Computed values

With DFT (PBEsol), we obtain for Si randomly substituted for Ru in RuSi [Pm-3m] (Ru-site fraction 24%, overall site fraction 11.8/100) (remark: the lattice partly rebuilt itself on relaxing; a cell changed shape, which a film might not allow; not fully relaxed) a closest Ru···Ru contact of 2.74 Å, a minimum interatomic distance r_min for Ru-Si pairs of 2.24 Å and a closest Si···Si contact of 2.25 Å.